First-principles data

| compound | theory | remark | Bader charge of the N atom in charge state 0 [e] | net spin magnetic moment (q = -1) [Bohr magnetons] | nearest-neighbor N–Se distance in charge state -1 [Å] | out-of-plane height of N above the monolayer's outer atomic plane in the -1 charge state [Å] | Bader charge of the N atom in charge state -1 [e] |
|---|---|---|---|---|---|---|---|
| an adatom of N on free-standing monolayer GaSe | HSE06 | the same atoms are lower as another defect; such sites, shapes and spins missed their lab check | -1.01 | 0.0 | 1.75 | 0.55 | -1.29 |